Computed values

crystal, system, functional, remark, result
gas-phase reaction AuMe3(PMe3) + NH3 → AuMe2(NH2)(PMe3) + CH4, -, CCSD(T)//PBE0-D3(BJ), not checked against measurements, ΔH_298K for the reaction -6.9 kJ mol⁻¹
monoclinic HfO2(001) between TiN(111) electrodes, N atom (bonded to 6 Ti at 2.05 to 2.13 Å; 1.1 Å into the electrode from the electrode's outer plane) in a stack, LAK ΔSCF on r²SCAN geometries, atoms' shifts narrowly missed their lab check; one small model of the interface, "N 1s CEBE (zero at E_F, scale calibrated to one measured line) 397.48 eV; relative N 1s binding energy (mean line inside the electrode set to zero) 0.48 eV"
gas-phase ion-pair production with cation rearrangement (e⁻ + AlCl(NiPr2) → AlCl⁻ + NiPr2⁺ + e⁻), -, r²SCAN-D4//ωB97X-D3(BJ), not checked against measurements, 0 K thermochemical threshold energy 6.89 eV
TiF4 adsorbed on hydroxylated monoclinic HfO2(-111) with 2.3 × 10¹⁴ terminal and 2.3 × 10¹⁴ bridging OH per cm², "molecular adsorption, coverage 0.76 nm⁻²", r²SCAN+rVV10, "distant slab atoms move, so it may depend on the cell's size", "deformation energy of the substrate 1.55 eV; distortion energy of the adsorbate, E_dist,ads 2.07 eV; interaction energy between the deformed adsorbate and the deformed surface -6.64 eV; dispersion component of the adsorption energy from the nonlocal correlation functional -0.38 eV; ΔZPE_ads 0.05 eV; highest-frequency harmonic mode of the adsorbate 707 cm⁻¹"
Rh(CH2CHCH2)3(ads) → Rh(CH2CHCH2)2(ads) + CH2CHCH2(ads) on mixed-terminated (Al/Rh) RhAl(110), -, rev-vdW-DF2, this method puts whole depositions too far uphill, Δ_rE for separately adsorbed species -2.44 eV
amorphous In-Zn oxide (In:Zn = 1:3), "O atom (bonded to 2 In and 1 Zn; to 2 In and 2 Zn without the defect; 1.67 Å from the defect) at interstitial H (charge +1; as a hydroxyl; nearest metals Zn at 2.4 Å, Zn at 2.5 Å, Zn at 2.6 Å, In at 2.7 Å and Zn at 2.8 Å)", HSE06 on r²SCAN geometries, such values missed their lab check; a learned potential made the glass; includes a lasting rearrangement of the glass, ¹⁷O C_Q -3.45 MHz
"polar orthorhombic (Pca2_1) HfO2, Al on 6.25% of cation sites, Si on 3.12% of cation sites, compensating O vacancies on 1.56% of O sites", "fully relaxed, one Hf29Al2SiO63 SQS, uniform shift-across (SA) switching path through Pbcm, O passing through the cation planes", r²SCAN+rVV10, -, volume per cation at the transition state 32.09 Å^3; calculated band-gap energy (at the transition state) 4.05 eV
amorphous gallium-zinc oxide (5:1 Ga:Zn), hydroxyl's O at interstitial H (charge +1), HSE06 ΔSCF on r²SCAN geometries, "a learned potential made the glass; without the cell's charged background, about 0.2 eV higher per unit of positive charge; some sites include a lasting rearrangement of the glass", "average O 1s binding energy shift of 8 sites with respect to the O average in the defect-free film 1.29 eV; O 1s core-level shift (CLS) from the mean O 1s BE of the defect-free film, minimum across 8 sites 0.75 eV; highest O 1s core-level shift among 8 sites, relative to the mean O 1s binding energy of the defect-free film 1.76 eV"